Computed values

## BaSrRu2O6 [Imm2, orthorhombic]
SevenNet-0 (machine-learned potential) results
remark: without LO-TO splitting
ω_max(Γ): 518 cm⁻¹